Computed values

compound	system	theory	remark	E°_red (vs. SHE) [V]
aqueous half-reaction [MoCl(OH)3(H2O)2] + H⁺ + e⁻ ⇌ [MoCl(OH)2(H2O)3]	-	PBE0-D3(BJ)/SMD//B3LYP-D4 with 12 explicit outer waters	the method's mean absolute error on like measurements is 0.19 V	-0.04
aqueous half-reaction [Co(NH3)(H2O)5]³⁺ + e⁻ ⇌ [Co(NH3)(H2O)5]²⁺	-	PBE0-D3(BJ)/SMD//B3LYP-D4 with 12 explicit outer waters	the method's mean absolute error on like measurements is 0.19 V	1.85
the aqueous half-reaction [Cu(CH2N5)(H2O)5]⁺ + e⁻ ⇌ [Cu(CH2N5)(H2O)] + 4 H2O	ligand, in any protonation state: 5-aminotetrazolate	LC-ωPBE-D3(BJ)/SMD//B3LYP-D4 with no outer waters and a literature proton hydration energy	the same calculation in ωB97M-V/SMD missed its lab check; the method's mean absolute error on like measurements is 0.44 V	0.93
aqueous half-reaction [RuF(H2O)5]³⁺ + e⁻ ⇌ [RuF(H2O)5]²⁺	-	LC-ωPBE-D3(BJ)/SMD//B3LYP-D4 with no outer waters and a literature proton hydration energy	the same calculation in ωB97M-V/SMD missed its lab check; the method's mean absolute error on like measurements is 0.44 V	2.42
aqueous half-reaction [CrF4(H2O)2]⁻ + e⁻ ⇌ [CrF4(H2O)]²⁻ + H2O	-	r²SCAN-D4/SMD//B3LYP-D4 with 12 explicit outer waters	the method's mean absolute error on like measurements is 0.30 V	-1.47
the aqueous half-reaction [VCl(H2O)5]²⁺ + e⁻ ⇌ [VCl(H2O)5]⁺	-	LC-ωPBE-D3(BJ)/SMD//B3LYP-D4 with no outer waters and a literature proton hydration energy	the same calculation in ωB97M-V/SMD missed its lab check; the method's mean absolute error on like measurements is 0.44 V	0.40
aqueous half-reaction [Mn(NH3)6]³⁺ + e⁻ ⇌ [Mn(NH3)6]²⁺	-	r²SCAN-D4/SMD//B3LYP-D4 with 12 explicit outer waters	the method's mean absolute error on like measurements is 0.30 V	0.45
electrochemical reduction of [Sn(OH)3(H2O)3]⁺(aq) by 2 e⁻ to give [Sn(OH)3]⁻(aq) with loss of 3 H2O	-	PBE0-D3(BJ)/SMD//B3LYP-D4 with no outer waters and a literature proton hydration energy	the same calculation in ωB97M-V/SMD missed its lab check; the method's mean absolute error on like measurements is 0.38 V	0.06
aqueous half-reaction [MoO2F3(H2O)]⁻ + e⁻ ⇌ [MoOF3(OH)2]²⁻	-	r²SCAN-D4/SMD//B3LYP-D4 with no outer waters and a literature proton hydration energy	the same calculation in ωB97M-V/SMD missed its lab check; the method's mean absolute error on like measurements is 0.26 V	-0.85
aqueous half-reaction [MoF4(H2O)2] + e⁻ ⇌ [MoF4(H2O)2]⁻	-	r²SCAN-D4/SMD//B3LYP-D4 with no outer waters and a literature proton hydration energy	the same calculation in ωB97M-V/SMD missed its lab check; the method's mean absolute error on like measurements is 0.26 V; a structure keeps a stray imaginary mode	-0.64
the aqueous half-reaction [SnF2(OH)2(H2O)2] + 2 e⁻ ⇌ [SnF2(OH)2]²⁻ + 2 H2O	-	ωB97M-V/SMD//B3LYP-D4 with no outer waters and a literature proton hydration energy	this method missed its lab check; the method's mean absolute error on like measurements is 0.49 V	-0.33
aqueous half-reaction [Cu(H2O)6]²⁺ + e⁻ ⇌ [Cu(H2O)4]⁺ + 2 H2O	-	ωB97M-V/SMD//B3LYP-D4 with 12 explicit outer waters	the method's mean absolute error on like measurements is 0.19 V	0.24
the aqueous half-reaction [Fe(C2H9N2)(OH)(H2O)4]³⁺ + e⁻ ⇌ [Fe(C2H8N2)(H2O)4]²⁺ + H2O	ligand, in any protonation state: ethylenediamine	ωB97M-V/C-PCM//B3LYP-D4 with no outer waters and a literature proton hydration energy	the same calculation in ωB97M-V/SMD missed its lab check	1.77
the aqueous half-reaction [MoOF(OH)4]²⁻ + H⁺ + e⁻ ⇌ [MoF(OH)5]²⁻	-	LC-ωPBE-D3(BJ)/SMD//B3LYP-D4 with no outer waters	the same calculation in ωB97M-V/SMD missed its lab check; the method's mean absolute error on like measurements is 0.44 V	-0.22
aqueous half-reaction [MoO2Cl2(H2O)2] + H⁺ + e⁻ ⇌ [MoOCl2(OH)(H2O)2]	-	r²SCAN-D4/SMD//B3LYP-D4 with 12 explicit outer waters	the method's mean absolute error on like measurements is 0.30 V	0.32
aqueous half-reaction [WO(OH)(H2O)4]²⁺ + e⁻ ⇌ [W(OH)3(H2O)3]⁺	-	PBE0-D3(BJ)/SMD//B3LYP-D4 with no outer waters and a literature proton hydration energy	the same calculation in ωB97M-V/SMD missed its lab check; the method's mean absolute error on like measurements is 0.38 V	-0.30